First-principles data

Within GGA-PBEsol, the (010) facet of SrMgSn (space group #62) (thickness t = 4.9 Å) is found to have a surface energy of 0.8 J/m2.

The (10-10) surface of BaPdO3 (space group P63mc) (4.9 Å film) was studied in r2SCAN+D3(BJ), where its surface energy equals 0.7 J/m2.

Within optB88-vdW, the (001) surface of Cr2Co (space group I4/mmm) (11.1 Å film) (remark: doubtful: it includes the strain energy of another functional's geometry) is found to have a surface energy of 3.7 J/m2.

Within r2SCAN+rVV10, the (001) surface of BeTlBr3 (space group C2/m) (10.8 Å film) is found to have a surface energy of 0.1 J/m2.